DFT results

compound & space group & theory & crystallographic density Dx [g/cm³] & energy relative to competing phases [meV atom⁻¹] & cohesive energy [eV/atom] & DOS at the Fermi level [per eV per atom] \\
\hline
Hf₄NbRhBi₂ & I4/mcm & r2SCAN+rVV10 & 13.21 & 45 & 5.93 & 0.79 \\